Calculated properties

PBEsol gives a single tungsten adatom on Mo(110) whose surface layer is a quarter Cr (remark: the added element's arrangement is assumed) an adatom–Cr bond length (shortest) at the most stable site of 2.24 Å, an adatom height at the lowest-energy site, relative to the outermost atom of the clean surface of 1.64 Å, a Bader charge at the most stable site of -0.21 e and an absolute Hirshfeld spin moment of the adatom at its most stable site of 0.00 μB.